crystal  system  method  result
reactant complex of the gas-phase oxidative addition Rh(C2H4)Cp + HF → RhH(C2H4)CpF  S = 0  ωB97X-D3(BJ)  length of the F–H bond that is cleaved in the reaction 0.94 angstrom; F-H Mayer bond order (bond broken by the reaction) 0.90; rhodium–fluorine distance for the bond that the reaction forms 2.39 angstrom; Mayer bond order (MBO) of the Rh–F bond created during the reaction 0.17; rhodium–hydrogen distance for the bond that the reaction forms 2.42 angstrom; Mayer bond order (MBO) of the Rh–H bond created during the reaction 0.00
gas-phase oxidative-addition TS for Rh(CH₂CHCH₂)(CO)₂ + HF → RhH(CH₂CHCH₂)F(CO)₂  reaction path with 2S+1 = 1  ωB97X-D3(BJ)  breaking F–H bond length 1.50 angstrom; F–H Mayer BO (bond being broken) 0.23; d(Rh–F) of the forming bond 2.17 angstrom; MBO(Rh···F) for the bond being formed 0.44; d(Rh–H) of the forming bond 1.56 angstrom; MBO(Rh···H) for the bond being formed 0.67
gas-phase oxidative-addition TS for PtCl₂(CO)₂ + HF → PtHCl₂F(CO)₂  reaction path with 2S+1 = 1  ωB97X-D3(BJ)  breaking F–H bond length 1.38 angstrom; F–H Mayer BO (bond being broken) 0.30; d(Pt–F) of the forming bond 2.08 angstrom; MBO(Pt···F) for the bond being formed 0.43; d(Pt–H) of the forming bond 1.62 angstrom; MBO(Pt···H) for the bond being formed 0.56